Computed values

Ca4Ir4SO13 (space group P1), close pair; DFT (r2SCAN); minimum S–S separation: 2.700 Å
V₄SO₇ (space group Cm), distant dopant pair; DFT (PBEsol); minimum S–S separation: 4.101 Å